First-principles data

At the r2SCAN meta-GGA level, zirconium(IV) sulfate [Pnma, #62] (300 K) shows a frequency at 50% cumulative lattice thermal conductivity for 100 nm grains of 92 1/cm.